Calculated properties

amorphous indium gallium oxide with an atomic In:Ga ratio of 2:1, O atom (bonded to 1 In and 2 Ga; 3.02 Å from the defect) at an O vacancy holding one H (charge +1; as H on metal; the missing O was bonded to 2 In and 2 Ga; nearest metals Ga at 2.0 Å, In at 2.0 Å, In at 2.2 Å, Ga at 2.5 Å and Ga at 3.7 Å) by r2SCAN (remark: such values missed their lab check; a learned potential made the glass) => quadrupole coupling C_Q of ¹⁷O 3.69 MHz, field-gradient asymmetry η 0.55
restructured variant of non-crystalline Si3N4 carrying both NH and F, one impact of a neutral 15 eV Ar atom, incident along the normal, on a line that passes 1.77 Å from H 0.7 Å above the top and 1.30 Å from N at the top, slab at 0 K by r2SCAN molecular dynamics (remark: not checked against measurements; one trajectory, not a mean; a learned potential made the glass) => kinetic energy of the reflected Ar 2.27 eV, share of its energy that the reflected Ar keeps 15.1 %, exit angle of the reflected Ar (from the normal) 36 degrees, scattering angle of the reflected Ar (from its incident direction) 144 degrees
initially bare Si-Co-Si-trilayer-terminated CoSi2(111) after adsorption of 8.2 O per nm², reaction H2O(g) → O(surface) + H2(g), 1.10 nm² cell by rev-vdW-DF2//r2SCAN+rVV10 (remark: not checked against measurements; a rebuilt layer, which a real surface needn't reach) => mean reaction energy (from zero up to this coverage) -1.23 eV
clean TiN(100), ordered monolayer of the alcohol C8H18O (R-OH → RO* + ½ H2, R = octyl), 3.74 molecules per nm², 1 per cell by rev-vdW-DF2 (remark: this kind of calculation missed its lab check; such tilts were far too large) => tilt of the tails from the surface normal 51 degrees
ZnO, Mg-Si pair (MgZn–SiZn), charge +2, Cs symmetry, local vibrational mode: the 2nd highest of 9 found about its light atoms by RPBE at r2SCAN's lattice (remark: its lab check passed, but had no case like this; further local modes may be missing) => harmonic wavenumber 828 cm-1
gaseous GeMe3(StBu), name: (tert-butanethiolato)trimethylgermane by binary-encounter-Bethe (BEB) theory on G0W0 levels//ωB97X-D3(BJ) (remark: not checked against measurements) => total electron-impact ionization cross section at 70 eV 29.6 Å², total electron-impact ionization cross section at 100 eV 28.2 Å², total electron-impact ionization cross section at 200 eV 21.7 Å², total electron-impact ionization cross section at 500 eV 12.4 Å², total electron-impact ionization cross section at 1000 eV 7.42 Å²
CH3OH* → CH3* + OH* on the Si/Ti-terminated C54-TiSi2(131) surface, indexed with a < b < c by rev-vdW-DF2 (remark: not checked against measurements) => reaction energy (each species adsorbed separately) -1.24 eV
quartz (SiO2) (P3_221), As-Hf pair (AsSi–HfSi), charge 0, spin 1/2, about C1 symmetry, nucleus: O with 1 As at 1.72 Å and 1 Hf at 1.97 Å, 1.72 Å from the atom with the most spin by HSE06 (remark: this charge is never the stable one) => isotropic ¹⁷O hyperfine coupling a -6.29 MHz, axial ¹⁷O hyperfine coupling b (A∥ = a + 2b) -5.37 MHz, quadrupole coupling eQVzz/h of ¹⁷O -6.48 MHz, field-gradient asymmetry η 0.14, net spin on the atom (in its Voronoi cell) 0.026 electrons, net s spin on the atom (in its PAW sphere) 0.001 electrons
reaction H2* → 2 H* on Al/Co-terminated CoAl(110) precovered with 14.3 Al per nm², 0.91 nm² cell by harmonic transition-state theory on r2SCAN+rVV10//rev-vdW-DF2 (remark: the same calculation in rev-vdW-DF2 missed its lab check on clean surfaces' barriers; the slab's lower magnetic state isn't used) => log10 of the backward rate constant in s⁻¹ (300 °C, per site at unit coverages) -0.4, log10 of the reaction probability per collision from the gas (300 °C) -6.7
H–Si(110) (one Si–H bond per top-layer atom), Cl atom (bonded to Si of the surface; one of 2 alike) of reacted Cl2 (split into 2 × Cl (on Si)), coverage 0.80 per nm² by r2SCAN on r2SCAN+rVV10 geometries (remark: other products may be lower) => Bader charge of Cl (ground state) -0.74 e, Bader charge of Cl (with the core hole, counting its charge) 0.00 e, adsorbate's gain of Bader electrons with the core hole (which overstates the charge transfer) 0.22, range of the initial-state Cl 2p3/2 shifts over the like atoms (highest less lowest) 0.16 eV
second transition state in the aqueous cleavage of the Ge-Si bond of GeH2-Si on an edge of a ten-atom cage cut from silicon and capped with H, as on a (100) face, with Si elsewhere (a cluster model of SiGe) by OH⁻, 3 further explicit waters, etchant at 1 mol/L, direct path with no adduct; at this point: H transfer by B3LYP-D4/C-PCM => Ge-Si distance (bond to the leaving group) 4.232 Å, magnitude of the imaginary frequency 1652 cm-1
adsorbed CH3OH on Mo(321) with preadsorbed Br at 6.3 atoms/nm², 1.11 nm² cell by rev-vdW-DF2 => net Bader charge on the adsorbate -0.03 e, work function change on adsorption -0.40 eV, highest harmonic wavenumber of the adsorbate 3077 cm-1
InAl3As4 (P-43m), Zr on the Al site (ZrAl), an ordered alloy by DD-RSH-CAM (remark: a lower state may be missing; a further charge may be stable; this method missed its lab check) => highest stable charge 1 e
dimer-reconstructed Ge(100)-(2×1) surface, each dimer atom capped by one H, after uptake of 3.1 HCl nm⁻², 1.28 nm² cell by HSE06//r2SCAN+rVV10 (remark: a rebuilt layer, which a real surface needn't reach; r2SCAN+rVV10 missed its lab check on level shifts) => highest occupied level of the slab's upper half (relative to vacuum) -6.04 eV, lowest unoccupied level of the slab's upper half (relative to vacuum) -4.07 eV
zircon-type ZrSiO4, Re on the Si site (ReSi) by DD-RSH-CAM => distance from the Re atom to its nearest neighbour, O (charge +3) 1.69 Å, displacement of the Re atom from the lattice site (charge +3) 0.01 Å, distance from the Re atom to its nearest neighbour, O (charge +2) 1.73 Å, displacement of the Re atom from the lattice site (charge +2) 0.00 Å, distance from the Re atom to its nearest neighbour, O (charge +1) 1.79 Å, displacement of the Re atom from the lattice site (charge +1) 0.01 Å
amorphous 1:2:1 indium-gallium-zinc oxide, Ga atom (bonded to 4 O and 1 H; to 4 O without the defect; 2.06 Å from the defect) at an O vacancy with two H 2.2 and 4.7 Å away (charge +2; as one H on metal and a hydroxyl; the missing O was bonded to 2 In, 1 Ga and 1 Zn; the metals nearest to the vacant site are Zn at 2.0 Å, Ga at 2.1 Å, In at 2.5 Å, In at 2.9 Å and Ga at 3.2 Å) by HSE06 on r2SCAN geometries (remark: such values missed their lab check; a learned potential made the glass) => quadrupole coupling C_Q of ⁷¹Ga -14.8 MHz
WOF4(a) → WOF3(a) + F(a) on Si-terminated t-WSi2(112) predosed to a coverage of 18.5 W atoms/nm², 1.24 nm² cell by harmonic transition-state theory on optB88-vdW//rev-vdW-DF2 (remark: the same calculation in rev-vdW-DF2 missed its lab check on clean surfaces' barriers; an adsorbed state may be short-lived; it may split as it lands; the layer is metastable; only an estimate, as no saddle converged; may be too fast, as any rise to the separated fragments isn't counted) => log10 of the forward rate constant in s⁻¹ (200 °C) 12.5, log10 of the forward rate constant in s⁻¹ (300 °C) 12.5, log10 of the forward rate constant in s⁻¹ (400 °C) 12.5
otherwise bare anatase TiO2(001) slab carrying 1.6 adsorbed HCl per nm², 1.28 nm² cell by r2SCAN+rVV10 (remark: a rebuilt layer, which a real surface needn't reach; from a provisional projection; the starting surface has a lower form) => mean Cl-Ti ICOHP (added Cl bonded to 1 Ti) -4.13 eV, mean Cl-Ti bond order ICOBI (added Cl bonded to 1 Ti) 0.81
AbC BaC-stacked antiparallel heterobilayer of MgBr2 on HfSe2, sites lettered from the bottom, anions in capitals, strained to a common lattice by rev-vdW-DF2 (remark: not checked against measurements; sensitive to the choice of valence shells) => energy relative to AbC AcB stacking 8.04 meV per unit cell, interlayer spacing between the facing atomic planes 3.249 Å
the aqueous oxidation of the Ge-Ge bond of Ge(OH)2F-GeH3 (a cluster model of germanium) by peracetic acid, 3 further explicit waters, etchant at 1 mol/L, an alternative to the lowest path found, multistep oxidation by ωB97M-V/C-PCM//B3LYP-D4 (remark: this method missed its lab check; probably too high, as this functional overestimates saddles with a long O-O bond; ωB97M-V's barriers for Ge and SiGe are far above those from measured etch rates) => Gibbs energy barrier at 25 °C (largest rise from the reactants or any minimum reached first) 109.1 kJ/mol
near-interface V_O, a-Al2O3 on bixbyite In2O3(001), 0.0 Å into the amorphous Al2O3 from interface 2, at a site bonded to 2 Al + 2 In by HSE06 (remark: one site in one model; this method missed its lab check) => isotropic In-115 hyperfine coupling of the atom with the most spin (charge state +1) 5816.7 MHz
amorphous indium zinc oxide with an atomic In:Zn ratio of 2:1, 15 O atoms (those within 4 Å of the defect) at an O vacancy holding two H (charge 0; as two H on metals; the missing O was bonded to 2 In and 2 Zn; nearest metals Zn at 2.1 Å, In at 2.3 Å, In at 2.5 Å, In at 3.0 Å and Zn at 3.3 Å) by r2SCAN (remark: not checked against measurements; a learned potential made the glass; includes a lasting rearrangement of the glass) => mean initial-state O 1s binding-energy shift (relative to the same atoms without the defect) -0.06 eV
a free-standing (011) film of 6 cation layers cut from polar orthorhombic (Pca21) ZrO2, polar axis c, with 3 H2O taken up on each face and 1 × (H⁺ taken off on the positive face and H⁺ added on the negative face) per 38 Å² cell by r2SCAN+rVV10 (remark: not checked against measurements) => surface stress along the cell's 5.27 Å edge (positive if tensile) -0.27 N/m, surface stress perpendicular to the cell's 5.27 Å edge (positive if tensile) 1.17 N/m, magnitude of the shear surface stress along the cell's 5.27 Å edge 0.12 N/m
MFM capacitor at V = 0 (film: Pca21 HfO2 (111), both electrodes: Ru (0001)), 6 cation planes thick, hcp Ru strained to fit the film, abrupt single-domain model, polarization counted from cubic fluorite, with 1/2 O removed and 1/2 F added for each outermost cation at its top interface, polarized away from the top interface by r2SCAN+rVV10 (remark: not checked against measurements) => out-of-plane polarization in the film's middle as a share of the bulk's 113 %
SiH2I adsorbed on Ni/Si-terminated NiSi(111) precovered with 2.6 PF3 per nm², 1.16 nm² cell by rev-vdW-DF2 (remark: this method missed its lab check on clean surfaces) => formation energy (against SiH4(g), HI(g) and H2(g)) -1.69 eV, change in adsorption energy from the clean surface (positive if weaker) 0.15 eV
MgAl2O4 (Fd-3m), spinel structure, in tension along [111], other stresses relaxed by PBEsol (remark: not checked against measurements) => engineering tensile strain at the peak stress 17.5 %
SnO2 (P42/mnm) with V on 4.17% of the Sn sites (1.1×10²¹ cm⁻³), periodic array of neutral dopants, at the undoped r2SCAN lattice, no spin-orbit coupling by HSE06 on r2SCAN geometries (remark: not checked against measurements) => mean energy of the lowest minority-spin V d level in the conduction band (above the valence band edge) 4.35 eV, bottom of the lowest minority-spin V d level in the conduction band (above the valence band edge) 4.20 eV, top of the lowest minority-spin V d level in the conduction band (above the valence band edge) 4.47 eV, filling of the lowest minority-spin V d level in the conduction band 0.0 %, share on V of the lowest minority-spin V d level in the conduction band 85 %
gaseous Ru(OH)Cl(CO)3 by ωB97X-D3(BJ) => dipole moment 3.77 D
otherwise clean Ge(111)-2×2 with adatoms, reaction CH3* + H* → CH4(g) (recombinative desorption) at an adatom and the nearest rest atom (Ge-CH3 and Sn-H), 1.66 nm² cell by r2SCAN+rVV10 => C-H distance at the transition state (a bond that the reaction forms) 1.64 Å, Ge-C distance at the transition state (a bond that the reaction breaks) 2.43 Å, Sn-H distance at the transition state (a bond that the reaction breaks) 1.92 Å, lower bound on the transition state's imaginary frequency 1179 cm-1
zinc-blende InP (F-43m), Be on In's site next to N on P's site, charge +2, Cs symmetry, local vibrational mode: the highest of 9 found about its light atoms, shared by the defect's Be and N by r2SCAN => harmonic wavenumber 1106 cm-1, harmonic wavenumber (64-site cell, one k-point) 1117 cm-1, harmonic wavenumber (¹⁵N in place of ¹⁴N at the defect's N) 1084 cm-1
4H-SiC (P6_3mc), Al-Be pair (AlSi–BeSi), 4H polytype, charge 0, spin 1/2, on the hexagonal site of Si and the quasi-cubic site of Si, about Cs symmetry, nucleus: C with 1 Be at 1.74 Å, 2 Si at 1.85 Å and 1 Al at 2.08 Å, 3.05 Å from the atom with the most spin by HSE06 (remark: the ground state is unsure; may be spin-contaminated) => net spin on the atom (in its Voronoi cell) -0.206 electrons, net s spin on the atom (in its PAW sphere) -0.004 electrons, net p spin on the atom (in its PAW sphere) -0.109 electrons
N on O's site in amorphous Ga-Zn oxide (Ga:Zn = 1:2), mean over sites by HSE06 (remark: a learned potential made the glass; not checked against measurements, and a related check on crystals missed) => transition level above valence band (+1/-1) 1.51 eV